{"compound": "niobium dioxide (NbO2)", "space_group": "I41/amd", "method": "DFT (LDA)", "remark": "doubtful: it includes the strain energy of another functional's geometry", "E − E(I41/a) [meV per atom]": 24.27}
{"compound": "mercury tungstate (HgWO4)", "space_group": "Cmcm", "method": "DFT-HSE06", "remark": "doubtful: two programs disagree under PBEsol", "E − E(I41/a) [meV per atom]": 6.63}